First-principles data

Task: estimate the HSE06-D3(BJ)//r2SCAN+rVV10 with a CCSD(T) cluster correction result for the reaction Si2H6(g) → Si2H5* + H* (dissociative adsorption) at the two atoms of one dimer (bare Si and bare Si) on otherwise hydrogen-covered silicon (001)-(2×1) surface (2.36 nm² simulation cell) (remark: r2SCAN+rVV10 missed its lab check on barriers).
Answer: surface reaction barrier from the adsorbed reactant, E_act 0.25 eV, ΔE‡ measured from the infinitely separated reactants -0.20 eV, Ea,rev 2.37 eV and overall activation energy, largest rise from any state to a later one 0.25 eV

Q: What does ωB97M-V//r2SCAN+rVV10 with a CCSD(T) cluster correction give for the reaction B2H6(g) → BH3* + BH3(g) (dissociative adsorption; one BH3 stays on the C atom) at the two atoms of one dimer (bare Si and bare C) on otherwise hydrogen-covered silicon (001)-(2×1) surface (2.36 nm² simulation cell) (remark: r2SCAN+rVV10 missed its lab check on barriers; the saddle covers only part of the step)?
A: The surface reaction barrier from the adsorbed reactant, E_act is 0.24 eV, the ΔE‡ measured from the infinitely separated reactants is 0.03 eV and the effective energy barrier including the desorption step (largest climb from any state to any later state) is 0.43 eV.

Task: estimate the ωB97M-V//r2SCAN+rVV10 result for the reaction SiMe2Cl2 → SiMe2Cl* + Cl* (SiMe2Cl2 = dichlorodimethylsilane) on amorphous Al2O3 with 7.2 OH/nm² (1.11 nm² periodic slab model) (remark: r2SCAN+rVV10 missed its lab check on barriers; a lower path may exist; one patch of a glass that a learned potential made; the slab has a lower form).
Answer: ETS − EIS, with the adsorbed state as initial state (IS) 1.22 eV and transition-state level, with the zero of energy at the separated reactants 0.27 eV

Task: estimate the RPBE//r2SCAN+rVV10 result for the reaction O-H* + Hf(NMe2)4 → O-Hf(NMe2)3* + HNMe2 (first ligand exchange) on hydroxylated wurtzite ZnO(0001), with 5.6 bridging OH per nm² (1.08 nm² cell) (remark: r2SCAN+rVV10 missed its lab check on barriers; the polar slab has an unscreened field).
Answer: surface reaction barrier from the adsorbed reactant, E_act 0.23 eV, ΔE‡ measured from the infinitely separated reactants -0.01 eV, reverse barrier from the adsorbed products 0.74 eV and effective energy barrier including the desorption step (largest climb from any state to any later state) 0.23 eV

Q: What does ωB97M-V//r2SCAN+rVV10 give for the etch step CH3F(g) → CH3 (on 1 O) + F (on 1 Hf) (CH3F breaking its C-F bond) on uncovered monoclinic HfO2 (-111) (in-plane supercell area: 1.31 nm2) (remark: not checked against measurements)?
A: The forward activation barrier starting from the adsorbed reactant is 1.61 eV, the relative energy of the transition state, with the separated reactants as zero is 0.80 eV and the reverse reaction barrier is 2.91 eV.

Task: estimate the r2SCAN+rVV10 result for the etch step *Ga + *OH + HI(g) → *Ga-I + H2O(g) (HI turning OH into H2O) on GaAs(110), with one OH on each top Ga and one H on each top As (in-plane supercell area: 1.35 nm2) (remark: not checked against measurements; a higher saddle may lie on the way; the saddle covers only a later part of the step; the surface is metastable, as it has a lower form).
Answer: ΔE‡ relative to the initial state 0.09 eV, relative energy of the transition state, with the separated reactants as zero -1.02 eV and overall activation barrier including product desorption (maximum energy increase from any state to a subsequent one) 0.55 eV

Task: estimate the HSE06-D3(BJ)//r2SCAN+rVV10 with a CCSD(T) cluster correction result for the etch step (*N)2(*NH)SiF + HCl(g) + NH3(g) → (*N)2SiClF···*NH2 + NH3(g) (HCl adding across the Si-N back bond (to *NH), with NH3 as the proton's relay) on β-Si3N4(0001) slab capped with 6.0 NH2/nm² and 6.0 NH/nm² (lateral cell size: 1.50 nm²) (remark: r2SCAN+rVV10 missed its lab check on barriers; a higher saddle may lie on the way; the saddle covers only a later part of the step).
Answer: E_act (measured from the beginning of the reaction pathway) 2.63 eV and transition-state energy minus the sum of the isolated reactant energies 1.53 eV

Task: estimate the r2SCAN+rVV10 result for the reaction O-H* + GeCl4 → O-GeCl3* + HCl on dried amorphous SiO2 surface exposing strained Si sites (free OH density 1.4 nm⁻²) (1.45 nm² periodic slab model) (remark: this method missed its lab check on barriers; one patch of a glass that a learned potential made; the slab has a lower form).
Answer: ETS − EIS, with the adsorbed state as initial state (IS) 1.10 eV and transition-state level, with the zero of energy at the separated reactants 0.53 eV

Task: estimate the optB88-vdW//r2SCAN+rVV10 result for the reaction C5H13O2Si* + H2O → C5H14O3Si + H* at a full inhibitor layer of trimethoxy(propyl)silane (bound by Si(nPr)(OMe)3 → SiC5H13O2* + CH2O* + ½ H2; 2.0 per nm²) on Mo (110), bare (1.54 nm² periodic slab model) (remark: r2SCAN+rVV10 missed its lab check on layers' densities and losses; a higher saddle may lie on the way; a lower path may exist).
Answer: ETS − EIS, with the adsorbed state as initial state (IS) 2.11 eV and transition-state level, with the zero of energy at the separated reactants 1.63 eV

Task: estimate the PBE0-D3(BJ) on r2SCAN+rVV10 geometries result for the reaction Si-O + H2O → Si-OH + H-O of one molecule with one Si-O bond in non-crystalline Y2Si2O7 (at one typical 1.64 Å bond of the attacked SiO4 unit, leaving O shared by 1 Si and 2 Y, its other bonds at 97° and 124° to this one) (remark: barely checked against measurements; a learned potential made the glass; other bonds change too; probably about 0.2 eV too low, to judge by coupled cluster on molecules; the search is unsure in glasses with a metal; the highest of 2 saddles; includes the molecule's move from another atom, where it may react more easily; a higher saddle may lie on the way).
Answer: E_act with respect to the molecule's most favorable state next to the bond 1.50 eV

Q: What does r2SCAN+rVV10 give for the reaction Br* + H* → HBr(g) (recombinative desorption) at two neighbouring rebonded atoms at a step's foot (Ge-Br and Ge-H) on (001)-oriented silicon with an otherwise bare 2×1 surface and rebonded SB step edges (4.73 nm² simulation cell) (remark: this method missed its lab check on barriers; a structure isn't fully relaxed; no saddle was found; the steps were kept buckled, though a level form with spins is lower in some methods)?
A: The forward activation energy is 2.31 eV.

Q: What does rev-vdW-DF2//r2SCAN+rVV10 give for the etch step *PtCl + *Cl → PtCl2(g) (the Pt is an adatom, and takes Cl from the terrace) on Pt(111) with 3.7 Cl per nm² on its terrace (1.07 nm² cell) (remark: not checked against measurements; a higher saddle may lie on the way; its electronic state is in doubt; the saddle may be that of another motion)?
A: The barrier height is 0.16 eV and the reverse barrier from the adsorbed products is 0.39 eV.

Task: estimate the RPBE//r2SCAN+rVV10 result for the reaction Ru(PhEt)(Et-chd) → Ru(PhEt)* + Et-chd* (Ru(PhEt)(Et-chd) = (1-ethyl-1,4-cyclohexadiene)(ethylbenzene)ruthenium) on pristine TiN(100) (1.16 nm² periodic slab model) (remark: r2SCAN+rVV10 missed its lab check on barriers; a lower path may exist; a lower, reacted state exists; crowded by its periodic images; other bonds change too; the saddle may be that of another motion).
Answer: ETS − EIS, with the adsorbed state as initial state (IS) 1.90 eV

Task: estimate the HSE06-D3(BJ)//r2SCAN+rVV10 result for the ligand transfer O* + NbF5 → O-NbF4* + F*, which hands F to a top Mo atom (originally bonded to 6 O) on bare (010) surface of α-MoO3 (in-plane supercell area: 1.29 nm2) (remark: not checked against measurements; a higher saddle may lie on the way; a lower path may exist; the slab may be too thin).
Answer: forward activation barrier starting from the adsorbed reactant 1.19 eV, relative energy of the transition state, with the separated reactants as zero 0.58 eV, reverse reaction barrier 0.34 eV and overall energy barrier (largest energy rise from any state to any later state) 1.19 eV

Task: estimate the ωB97M-V//r2SCAN+rVV10 result for the reaction H2S(g) → SH* + H* (dissociative adsorption) at two atoms of one trimer (bare As and bare As) on (2×2) reconstruction of clean InAs(111)B (1.92 nm² simulation cell) (remark: r2SCAN+rVV10 missed its lab check on barriers).
Answer: surface reaction barrier from the adsorbed reactant, E_act 2.04 eV, ΔE‡ measured from the infinitely separated reactants 1.77 eV and overall activation energy, largest rise from any state to a later one 2.04 eV

Q: What does rev-vdW-DF2//r2SCAN+rVV10 give for the reaction SiH2* → SiH* + H* (decomposition of an adsorbed fragment; the group's H moves to a surface Ge atom that is two bonds from its site) bridging the two atoms of one dimer (Ge and Ge) on otherwise clean 2×1-reconstructed Ge(001) under an in-plane strain of −3.0% (2.41 nm² simulation cell) (remark: r2SCAN+rVV10 missed its lab check on barriers; the surface rearranged as it relaxed)?
A: The forward activation energy is 1.34 eV and the Ea,rev is 0.87 eV.

Task: estimate the optB88-vdW//r2SCAN+rVV10 result for the reaction MoCl5 → MoCl4* + Cl* at a full inhibitor layer of 1-hexyne (bound by BuCCH → C6H9* + ½ H2; 5.4 per nm²) on bare W(110) (1.48 nm² cell) (remark: not checked against measurements; an unconfirmed saddle; the adsorbed precursor is ionized, so this holds only at about one per cell; the top may be a constrained point on the way into the layer).
Answer: ETS − EIS, with the adsorbed state as initial state (IS) 2.09 eV

Q: What does rev-vdW-DF2//r2SCAN+rVV10 give for the reaction EtSH → C2H5S* + H* (EtSH = ethanethiol) on bare Ru(0001) (1.01 nm² cell) (remark: r2SCAN+rVV10 missed its lab check on barriers)?
A: The ETS − EIS, with the adsorbed state as initial state (IS) is 0.19 eV and the transition-state level, with the zero of energy at the separated reactants is -1.50 eV.

Task: estimate the r2SCAN+rVV10 result for the reaction Hf(NEtMe)4 → Hf(NEtMe)3* + NEtMe* (Hf(NEtMe)4 = tetrakis(ethylmethylamido)hafnium) on bare Cu(100) (1.01 nm² cell) (remark: this method missed its lab check on barriers; crowded by its periodic images).
Answer: ETS − EIS, with the adsorbed state as initial state (IS) 0.43 eV and transition-state level, with the zero of energy at the separated reactants -1.78 eV

Q: What does rev-vdW-DF2//r2SCAN+rVV10 give for the etch step *OH + *OH → *O + H2O(g) (H2O forming from OH and a neighbouring OH; once the site has reacted with 2 HCl) on pristine NiO(100) surface (in-plane supercell area: 1.38 nm2) (remark: not checked against measurements; no Hubbard U; the initial surface may have a lower form)?
A: The barrier height is 0.78 eV and the reverse barrier from the adsorbed products is -0.02 eV.

Task: estimate the rev-vdW-DF2//r2SCAN+rVV10 result for the reaction GeH3* → GeH2* + H* (decomposition of an adsorbed fragment; the group's H moves to a surface Ge atom that is three or more bonds from its site, and its Ge atom bonds to a surface Ge atom that is two bonds from its site) at the two atoms of one dimer (Ge-GeH3 and Sn-H) on otherwise clean Ge(001)-2×1 (2.56 nm² cell) (remark: r2SCAN+rVV10 missed its lab check on barriers; a lower path may exist; the saddle covers only part of the step).
Answer: forward activation energy 1.03 eV

Task: estimate the r2SCAN+rVV10 result for the reaction Si2H6(g) + H* → SiH3* + SiH4(g) (exchange with a surface group; the molecule's Si atom gives one of its own H atoms to the leaving group, and takes the surface's) at a surface Si atom on H-terminated Si(001)-(2×1) with one subsurface P atom directly below the reaction site (2.36 nm² simulation cell) (remark: not checked against measurements).
Answer: surface reaction barrier from the adsorbed reactant, E_act 1.90 eV, ΔE‡ measured from the infinitely separated reactants 1.57 eV, reverse barrier from the adsorbed products 2.00 eV and effective energy barrier including the desorption step (largest climb from any state to any later state) 1.90 eV

Q: What does RPBE//r2SCAN+rVV10 give for the reaction H* + H* → H2(g) (recombinative desorption) at the two atoms of one dimer (Si-H and Si-H) on H-terminated Si0.25Ge0.75(001)-(2×1) (2.51 nm² simulation cell) (remark: r2SCAN+rVV10 missed its lab check on barriers; one random arrangement of the alloy)?
A: The forward activation energy is 2.45 eV and the reverse barrier from the adsorbed products is 0.70 eV.

Q: What does r2SCAN+rVV10 give for the reaction H2 → H* + H* on Cu2O(100) with 5.6 bridging OH/nm² (model of native copper oxide) (1.43 nm² periodic slab model) (remark: this method missed its lab check on barriers; a higher saddle may lie on the way; a lower path may exist)?
A: The ETS − EIS, with the adsorbed state as initial state (IS) is 1.32 eV and the transition-state level, with the zero of energy at the separated reactants is 1.23 eV.